r2SCAN+rVV10 run on hexagonal NiSb (101̄0)/hexagonal MoTe₂ (0001) interface finished: shortest interfacial contact distance = 3.41 Å, potential step due to the interface dipole = 0.200 eV
r2SCAN+rVV10 run on trigonal ZrTe₂ (0001)/orthorhombic AlInN₂ (110) [wurtzite (10-10)] interface finished: shortest interfacial contact distance = 2.69 Å, potential step due to the interface dipole = 0.0612 eV
r2SCAN+rVV10 run on face-centered cubic Rh (100)/tetragonal BaCu₂O₂ (001) interface finished: shortest interfacial contact distance = 2.06 Å, potential step due to the interface dipole = 2.62 eV
r2SCAN+rVV10 run on face-centered cubic Ag (110)/orthorhombic PbBi₂S₄ (100) interface finished: shortest interfacial contact distance = 2.42 Å, potential step due to the interface dipole = -0.195 eV
r2SCAN+rVV10 run on hexagonal Ru (0001)/wurtzite-stannite Cu₂ZnSiS₄ (010) interface finished: shortest interfacial contact distance = 2.38 Å, potential step due to the interface dipole = 0.908 eV
r2SCAN+rVV10 run on CsCl-type VTc (110)/tetragonal AgGaSe₂ (101) interface, lattice match 2 finished: shortest interfacial contact distance = 2.41 Å, potential step due to the interface dipole = -0.0717 eV
r2SCAN+rVV10 run on cubic TiN (100)/tetragonal CaO₂ (001) interface finished: shortest interfacial contact distance = 1.71 Å, potential step due to the interface dipole = 0.0416 eV
r2SCAN+rVV10 run on trigonal ZrTe₂ (0001)/trigonal CaZn₂P₂ (0001) interface finished: shortest interfacial contact distance = 2.79 Å, potential step due to the interface dipole = 0.216 eV
r2SCAN+rVV10 run on P4/mmm CoPt(001) on P-3m1 HfS2(0001) finished: shortest interfacial contact distance = 2.24 Å, potential step due to the interface dipole = -0.637 eV
r2SCAN+rVV10 run on P213 CoSi(111) on R-3m MgAl2Se4(0001) finished: shortest interfacial contact distance = 2.33 Å, potential step due to the interface dipole = 0.975 eV
r2SCAN+rVV10 run on hexagonal Be (0001)/trigonal PtS₂ (0001) interface finished: shortest interfacial contact distance = 2.09 Å, potential step due to the interface dipole = -0.0455 eV
r2SCAN+rVV10 run on fcc Cu (110)/tetragonal CdSnAs₂ (110) interface finished: shortest interfacial contact distance = 2.41 Å, potential step due to the interface dipole = 0.0159 eV
r2SCAN+rVV10 run on cubic CoGa (110)/tetragonal BaSrTi₂O₆ (100) [perovskite (110)] interface finished: shortest interfacial contact distance = 1.89 Å, potential step due to the interface dipole = 1.12 eV
r2SCAN+rVV10 run on orthorhombic Ru₂Si (100)/chalcopyrite CaGeN₂ (110) interface, lattice match 2 finished: shortest interfacial contact distance = 1.88 Å
r2SCAN+rVV10 run on trigonal TiTe₂ (0001)/cubic Mg₂Ge (111) interface finished: shortest interfacial contact distance = 2.93 Å, potential step due to the interface dipole = 1.76 eV
r2SCAN+rVV10 run on face-centered cubic Rh (110)/trigonal Si₃N₄ (101̄0) interface finished: shortest interfacial contact distance = 2.06 Å, potential step due to the interface dipole = -1.39 eV
r2SCAN+rVV10 run on hexagonal AlB₂ (0001)/pyrochlore-type La₂Zr₂O₇ (110) interface finished: shortest interfacial contact distance = 1.76 Å, potential step due to the interface dipole = 1.42 eV
r2SCAN+rVV10 run on hexagonal Sc₅Ge₃ (0001)/rhombohedral Bi₂Se₃ (0001) interface finished: shortest interfacial contact distance = 2.59 Å, potential step due to the interface dipole = -2.69 eV
r2SCAN+rVV10 run on cubic TiN (100)/cubic SnTe (100) interface finished: shortest interfacial contact distance = 3.04 Å, potential step due to the interface dipole = -1.06 eV
r2SCAN+rVV10 run on orthorhombic Cu₂SnTe₃ (101)/t-HfO₂ (101) interface finished: shortest interfacial contact distance = 2.04 Å, potential step due to the interface dipole = 0.199 eV
r2SCAN+rVV10 run on face-centered cubic Au (100)/monoclinic CuNbO₃ (110) interface finished: shortest interfacial contact distance = 2.55 Å, potential step due to the interface dipole = 0.169 eV
r2SCAN+rVV10 run on α-Ta (100)/tetragonal CaMoO₄ (001) interface finished: shortest interfacial contact distance = 2.04 Å, potential step due to the interface dipole = -0.0815 eV
r2SCAN+rVV10 run on cubic VN (100)/rhombohedral RbErS₂ (101̄4) interface, lattice match 2 finished: shortest interfacial contact distance = 2.29 Å, potential step due to the interface dipole = 0.675 eV
r2SCAN+rVV10 run on Fddd BaAu2P4(001) on P-3m1 La2O2S(0001) finished: shortest interfacial contact distance = 1.68 Å